First-principles data

DFT (PBEsol) run on CsCrSe2 (R-3m), (11-20) surface, 5.8 Å film (remark: doubtful) finished: surface energy γ = 0.39 J/m2
DFT (PBEsol) run on Ag2HgGeS3Se (Cm), (010) surface, 11.9 Å film finished: surface energy γ = 0.35 J/m2
BEEF-vdW run on (0 1 0)-oriented Al₂CuAu₆ surface (#69), 11.2 Å thick film (remark: doubtful: it includes the strain energy of another functional's geometry) finished: surface energy γ = 0.70 J/m2
r2SCAN+SOC run on Ti2VSi2Ge (Cmmm), (100) surface, 10.6 Å film (remark: doubtful: it includes the strain energy of another functional's geometry) finished: surface energy γ = 1.56 J/m2
DFT (LDA) run on (0 0 1)-oriented Sc₄BBi₂ surface (#139), 15.0 Å thick film (remark: doubtful: it includes the strain energy of another functional's geometry) finished: surface energy γ = 0.67 J/m2
HISS+SOC run on (112̄0)-oriented ordered Hg₀.₂Zn₀.₈S₀.₂Te₀.₈ surface (#160), 4.3 Å thick film (remark: doubtful: it includes the strain energy of another functional's geometry) finished: surface energy γ = 0.16 J/m2
DFT (LDA) run on Ti3Al (P63/mmc), (10-10) surface, 4.9 Å film (remark: doubtful: it includes the strain energy of another functional's geometry) finished: surface energy γ = 2.29 J/m2
r2SCAN+SOC run on (1 1 0)-oriented AgTeF₆ surface (#225), 9.1 Å thick film (remark: doubtful: it includes the strain energy of another functional's geometry) finished: surface energy γ = 0.21 J/m2